Simulation summary

[BEEF-vdW on rev-vdW-DF2 geometries] bare (001) facet of the β polymorph of Mo2N, ordered monolayer of the thiol C4H10S (R-SH → RS* + ½ H2, R = butyl) (remark: not checked against measurements; r2SCAN+rVV10's magnetism here may be an artefact; the uncoated surface has a lower, rebuilt form; a small difference, which magnifies errors): reaction energy per additional molecule as coverage goes from 3.69 to 5.54 nm⁻² (negative if favourable) = -1.6 eV
[r2SCAN+rVV10 on rev-vdW-DF2 geometries] clean Ru(0001) single-crystal surface, ordered monolayer of the alcohol C10H5F17O (R-OH → RO* + ½ H2, R = 1H,1H,2H,2H-perfluorodecyl) (remark: not checked against measurements; a small difference, which magnifies errors): reaction energy per additional molecule as coverage goes from 2.27 to 2.65 nm⁻² (negative if favourable) = -2.8 eV, reaction energy per additional molecule as coverage goes from 2.65 to 3.17 nm⁻² (negative if favourable) = -1.4 eV
[rev-vdW-DF2] bare rutile TiO2(110), ordered monolayer of the alcohol C4H10O (R-OH → RO* + H*, R = butyl, H* on a surface anion) (remark: not checked against measurements; sensitive to the slab's thickness; a small difference, which magnifies errors; at one density or more, not every molecule is bonded to the surface; at one density or more, protons moved, so the layer isn't quite the equation's product): reaction energy per additional molecule as coverage goes from 3.49 to 5.23 nm⁻² (negative if favourable) = -0.5 eV
[BEEF-vdW on rev-vdW-DF2 geometries] bare monoclinic WO3(001), ordered monolayer of the phosphonic acid C6H2F5O3P (R-PO(OH)2 → RPO3H* + H*, R = pentafluorophenyl, H* on a surface anion) (remark: not checked against measurements; a small difference, which magnifies errors; at one density or more, protons moved, so the layer isn't quite the equation's product): reaction energy per additional molecule as coverage goes from 1.84 to 3.69 nm⁻² (negative if favourable) = -1.4 eV
[rev-vdW-DF2] clean Ni(111) single-crystal surface, ordered monolayer of the phosphonic acid C8H19O3P (R-PO(OH)2 → RPO3H* + ½ H2, R = octyl) (remark: not checked against measurements; a small difference, which magnifies errors): reaction energy per additional molecule as coverage goes from 3.21 to 3.85 nm⁻² (negative if favourable) = -1.6 eV, reaction energy per additional molecule as coverage goes from 3.85 to 4.81 nm⁻² (negative if favourable) = -2.5 eV
[BEEF-vdW on rev-vdW-DF2 geometries] clean MgO(100) surface, ordered monolayer of the phosphonic acid C8H19O3P (R-PO(OH)2 → RPO3H* + H*, R = octyl, H* on a surface anion) (remark: not checked against measurements; a small difference, which magnifies errors): reaction energy per additional molecule as coverage goes from 3.25 to 3.79 nm⁻² (negative if favourable) = -0.9 eV
[rev-vdW-DF2] clean Ta(110) single-crystal surface, ordered monolayer of the thiol C11H24S (R-SH → RS* + ½ H2, R = undecyl) (remark: not checked against measurements; a small difference, which magnifies errors): reaction energy per additional molecule as coverage goes from 3.72 to 4.35 nm⁻² (negative if favourable) = -3.3 eV, reaction energy per additional molecule as coverage goes from 4.35 to 5.21 nm⁻² (negative if favourable) = -2.6 eV
[optB88-vdW on rev-vdW-DF2 geometries] bare Ir(111), ordered monolayer of the amine C18H39N (R-NH2 → RNH2*, R = octadecyl) (remark: not checked against measurements; a thicker slab probably binds a little more strongly; a small difference, which magnifies errors): reaction energy per additional molecule as coverage goes from 3.93 to 4.49 nm⁻² (negative if favourable) = -2.1 eV, reaction energy per additional molecule as coverage goes from 4.49 to 5.24 nm⁻² (negative if favourable) = -1.7 eV
[optB88-vdW on rev-vdW-DF2 geometries] clean GaN(10-10) surface, ordered monolayer of the thiol C10H5F17S (R-SH → RS* + H*, R = 1H,1H,2H,2H-perfluorodecyl, H* on a surface anion) (remark: not checked against measurements; a small difference, which magnifies errors): reaction energy per additional molecule as coverage goes from 2.03 to 2.43 nm⁻² (negative if favourable) = -3.7 eV, reaction energy per additional molecule as coverage goes from 2.43 to 3.04 nm⁻² (negative if favourable) = -4.0 eV
[rev-vdW-DF2] clean Pt(111) single-crystal surface, ordered monolayer of the phosphonic acid C12H24F3O3P (R-PO(OH)2 → RPO3H* + ½ H2, R = 12,12,12-trifluorododecyl) (remark: not checked against measurements; a small difference, which magnifies errors; at one density or more, includes a rearrangement of the surface): reaction energy per additional molecule as coverage goes from 4.28 to 5.00 nm⁻² (negative if favourable) = -1.3 eV
[r2SCAN+rVV10 on rev-vdW-DF2 geometries] clean Rh(111) single-crystal surface, ordered monolayer of the phosphonic acid C12H27O3P (R-PO(OH)2 → RPO3* + H2, R = dodecyl) (remark: not checked against measurements; a small difference, which magnifies errors): reaction energy per additional molecule as coverage goes from 3.22 to 4.02 nm⁻² (negative if favourable) = -2.3 eV, reaction energy per additional molecule as coverage goes from 4.02 to 4.60 nm⁻² (negative if favourable) = -1.5 eV
[r2SCAN+rVV10 on rev-vdW-DF2 geometries] bare (010) facet of the β polymorph of Ga2O3, ordered monolayer of the sulfonic acid C6H6O3S (R-SO3H → RSO3* + H*, R = phenyl, H* on a surface anion) (remark: not checked against measurements; the uncoated surface has a lower, rebuilt form; a small difference, which magnifies errors): reaction energy per additional molecule as coverage goes from 1.46 to 2.91 nm⁻² (negative if favourable) = -2.8 eV, reaction energy per additional molecule as coverage goes from 2.91 to 4.37 nm⁻² (negative if favourable) = -2.5 eV
[r2SCAN+rVV10 on rev-vdW-DF2 geometries] bare Pd(111), ordered monolayer of the carboxylic acid C7H6O2 (R-COOH → RCOO* + ½ H2, R = phenyl) (remark: not checked against measurements; r2SCAN+rVV10's magnetism here may be an artefact; a small difference, which magnifies errors): reaction energy per additional molecule as coverage goes from 3.81 to 4.36 nm⁻² (negative if favourable) = -0.8 eV
[optB88-vdW on rev-vdW-DF2 geometries] clean Ag(111) single-crystal surface, ordered monolayer of the carboxylic acid C7H6O2 (R-COOH → RCOO* + ½ H2, R = phenyl) (remark: not checked against measurements; a small difference, which magnifies errors): reaction energy per additional molecule as coverage goes from 3.47 to 3.97 nm⁻² (negative if favourable) = -1.6 eV, reaction energy per additional molecule as coverage goes from 3.97 to 4.63 nm⁻² (negative if favourable) = -1.6 eV
[optB88-vdW on rev-vdW-DF2 geometries] clean TiN(100) surface, ordered monolayer of the carboxylic acid C12H25NO2 (R-COOH → RCOO* + ½ H2, R = 11-aminoundecyl) (remark: not checked against measurements; a small difference, which magnifies errors): reaction energy per additional molecule as coverage goes from 3.20 to 3.74 nm⁻² (negative if favourable) = -4.4 eV, reaction energy per additional molecule as coverage goes from 3.74 to 4.48 nm⁻² (negative if favourable) = -3.9 eV
[rev-vdW-DF2] clean W(110) single-crystal surface, ordered monolayer of the thiol C11H25NS (R-SH → RS* + ½ H2, R = 11-aminoundecyl) (remark: not checked against measurements; a small difference, which magnifies errors): reaction energy per additional molecule as coverage goes from 3.54 to 4.04 nm⁻² (negative if favourable) = -3.2 eV, reaction energy per additional molecule as coverage goes from 4.04 to 4.72 nm⁻² (negative if favourable) = -2.9 eV